Task: estimate the r²SCAN result for Ba3Pd2Sn7 (space group Cmmm).
Answer: unscreened Drude ħω_p 4.01 eV, minimum principal-axis bare plasma energy ħω_p,min 2.53 eV, ħω of the lowest plasmon 11.53 eV, plasmonic quality factor −ε$_1$/ε$_2$ at 633 nm 0.30, absorptance averaged over the solar spectrum in the opaque limit 39 % and VLT (10 nm film) 32 %

Q: What does r²SCAN give for RhPt$_4$Cu$_4$ (space group I4/mmm, #139)?
A: The unscreened Drude ħω_p is 5.11 eV, the minimum principal-axis bare plasma energy ħω_p,min is 4.69 eV, the plasmonic quality factor −ε$_1$/ε$_2$ at 633 nm is 0.97, the absorptance averaged over the solar spectrum in the opaque limit is 26 %, the VLT (10 nm film) is 26 % and the width of the photon-energy range with hyperbolic dispersion is 0.00 eV.